Computed values

formula	space group	case	functional	result
tetragonal Cs2CaCl2I2(100) slab	No. 139	10.8 Å film	HSE06 hybrid DFT	mean nearest-neighbor separation 3.091 Å; slab thickness between the outermost nuclei 8.603 Å; minimum atomic pair distance r_min 2.685 Å
tetragonal Ta4IrCo(101) slab	No. 124	9.8 Å film	r2SCAN meta-GGA	mean nearest-neighbor separation 2.528 Å; slab thickness between the outermost nuclei 8.309 Å; minimum atomic pair distance r_min 2.400 Å
Zr6Ga2Al	-	film with its surfaces parallel to the (10-10) planes, about 13 Å thick (on the ordered crystal's own axes), with Si for the outermost Ga	DFT (PBEsol)	mean nearest-neighbor separation 2.758 Å; thickness d from the bottommost to the topmost atom 11.02 Å; substituent–host NN distance in the slab 2.718 Å
monoclinic Bi2Sb2STe5	No. 10	freestanding sheet, 1 layer	HSE06+D3	mean nearest-neighbor separation 2.993 Å; thickness d from the bottommost to the topmost atom 7.431 Å; lattice parameter a 4.242 Å; lattice constant b 7.345 Å
orthorhombic bismuth cobaltite (BiCoO3)	No. 62	(001) facet, 10.6 Å film	HSE06 hybrid DFT	mean nearest-neighbor separation 1.946 Å; slab thickness between the outermost nuclei 9.537 Å; minimum atomic pair distance r_min 1.783 Å
trigonal RbLiGeF6(11-20) slab	No. 149	10.4 Å film	r2SCAN meta-GGA	mean nearest-neighbor separation 1.874 Å; slab thickness between the outermost nuclei 10.20 Å; minimum atomic pair distance r_min 1.681 Å
monoclinic NbMoAl6(010) slab	No. 12	3.9 Å film	r2SCAN meta-GGA	mean nearest-neighbor separation 2.600 Å; slab thickness between the outermost nuclei 1.981 Å; minimum atomic pair distance r_min 2.537 Å
tetragonal CaNi4Sb2(100) slab	No. 136	7.5 Å film	r2SCAN meta-GGA	mean nearest-neighbor separation 2.482 Å; slab thickness between the outermost nuclei 7.801 Å; minimum atomic pair distance r_min 2.335 Å
tetragonal Ba3Ti2O6(101) slab	No. 139	7.8 Å film	r2SCAN meta-GGA	mean nearest-neighbor separation 2.131 Å; slab thickness between the outermost nuclei 7.174 Å; minimum atomic pair distance r_min 1.783 Å
InGa4As5	I-4m2	(100) surface, 4.1 Å film	HSE06 hybrid DFT	mean nearest-neighbor separation 2.421 Å; slab thickness between the outermost nuclei 3.072 Å; minimum atomic pair distance r_min 2.394 Å
orthorhombic SrSn2Se3(010) slab	No. 26	11.0 Å film	HSE06 hybrid DFT	mean nearest-neighbor separation 2.760 Å; slab thickness between the outermost nuclei 10.07 Å; minimum atomic pair distance r_min 2.621 Å
Au3Ag6In2	-	film with its surfaces parallel to the (001) planes, about 10 Å thick (on the ordered crystal's own axes), with Cu for the outermost Ag	DFT (PBEsol)	mean nearest-neighbor separation 2.651 Å; thickness d from the bottommost to the topmost atom 8.233 Å; substituent–host NN distance in the slab 2.570 Å
CaIrP	I41md	(110) surface, 11.7 Å film	r2SCAN meta-GGA	mean nearest-neighbor separation 2.485 Å; slab thickness between the outermost nuclei 10.31 Å; minimum atomic pair distance r_min 2.198 Å
rammelsbergite (nickel diarsenide)	-	(100) facet, 9.5 Å film	r2SCAN meta-GGA	mean nearest-neighbor separation 2.293 Å; slab thickness between the outermost nuclei 8.889 Å; minimum atomic pair distance r_min 2.243 Å
tetragonal MgYSc(001) slab	No. 129	13.8 Å film	r2SCAN meta-GGA	mean nearest-neighbor separation 3.261 Å; slab thickness between the outermost nuclei 11.44 Å; minimum atomic pair distance r_min 3.114 Å
rhombohedral Mg4RhAu2Ag(11-20) slab	No. 166	9.1 Å film	r2SCAN meta-GGA	mean nearest-neighbor separation 2.697 Å; slab thickness between the outermost nuclei 7.165 Å; minimum atomic pair distance r_min 2.611 Å
trigonal Mn2Ga2Ge(10-10) slab	No. 164	3.5 Å film	DFT (PBEsol)	mean nearest-neighbor separation 2.449 Å; slab thickness between the outermost nuclei 2.324 Å; minimum atomic pair distance r_min 2.428 Å
hexagonal Y3PdAl5(10-10) slab	No. 189	12.1 Å film	r2SCAN meta-GGA	mean nearest-neighbor separation 2.775 Å; slab thickness between the outermost nuclei 10.86 Å; minimum atomic pair distance r_min 2.689 Å
tetragonal Ta8Cr(110) slab	No. 139	6.9 Å film	r2SCAN meta-GGA	mean nearest-neighbor separation 2.730 Å; slab thickness between the outermost nuclei 4.536 Å; minimum atomic pair distance r_min 2.623 Å
monoclinic Y4SnTe4(010) slab	No. 12	4.3 Å film	r2SCAN meta-GGA	mean nearest-neighbor separation 2.939 Å; slab thickness between the outermost nuclei 3.206 Å; minimum atomic pair distance r_min 2.931 Å
orthorhombic MgY2(001) slab	No. 63	13.5 Å film	r2SCAN meta-GGA	mean nearest-neighbor separation 3.285 Å; slab thickness between the outermost nuclei 11.04 Å; minimum atomic pair distance r_min 3.240 Å
trigonal Sc3Rh2(0001) slab	No. 164	5.5 Å film	r2SCAN meta-GGA	mean nearest-neighbor separation 2.663 Å; slab thickness between the outermost nuclei 3.624 Å; minimum atomic pair distance r_min 2.648 Å
tetragonal Hf5MnFe4(110) slab	No. 123	8.8 Å film	r2SCAN meta-GGA	mean nearest-neighbor separation 2.677 Å; slab thickness between the outermost nuclei 6.907 Å; minimum atomic pair distance r_min 2.650 Å
cubic LaYNiCu(110) slab	No. 216	4.9 Å film	r2SCAN meta-GGA	mean nearest-neighbor separation 2.614 Å; slab thickness between the outermost nuclei 2.954 Å; minimum atomic pair distance r_min 2.500 Å
rhombohedral In5N2PAs2(11-20) slab	No. 160	5.9 Å film	r2SCAN meta-GGA	mean nearest-neighbor separation 2.349 Å; slab thickness between the outermost nuclei 4.986 Å; minimum atomic pair distance r_min 2.078 Å
tetragonal Ti2Fe(110) slab	No. 139	12.5 Å film	r2SCAN meta-GGA	mean nearest-neighbor separation 2.466 Å; slab thickness between the outermost nuclei 10.44 Å; minimum atomic pair distance r_min 2.408 Å
tetragonal Y4AgZn(110) slab	No. 123	10.0 Å film	r2SCAN meta-GGA	mean nearest-neighbor separation 3.019 Å; slab thickness between the outermost nuclei 7.449 Å; minimum atomic pair distance r_min 3.014 Å
trigonal CsKZn2As2(11-20) slab	No. 164	4.2 Å film	HSE06 hybrid DFT	mean nearest-neighbor separation 2.704 Å; slab thickness between the outermost nuclei 5.070 Å; minimum atomic pair distance r_min 2.318 Å
cubic HoTl3(111) slab	No. 221	8.1 Å film	DFT (PBEsol)	mean nearest-neighbor separation 3.270 Å; slab thickness between the outermost nuclei 5.601 Å; minimum atomic pair distance r_min 3.262 Å
CrGeO4	I41md	(110) surface, 8.8 Å film	r2SCAN meta-GGA	mean nearest-neighbor separation 1.826 Å; slab thickness between the outermost nuclei 8.501 Å; minimum atomic pair distance r_min 1.746 Å
CaF2-type uranium dinitride(111) slab	-	15.1 Å film	HSE06 hybrid DFT	mean nearest-neighbor separation 2.254 Å; slab thickness between the outermost nuclei 13.51 Å; minimum atomic pair distance r_min 2.250 Å
monoclinic GeSSe	No. 14	freestanding sheet, 1 layer	HSE06+D3	mean nearest-neighbor separation 2.264 Å; thickness d from the bottommost to the topmost atom 3.262 Å; lattice parameter a 6.078 Å; lattice constant b 8.426 Å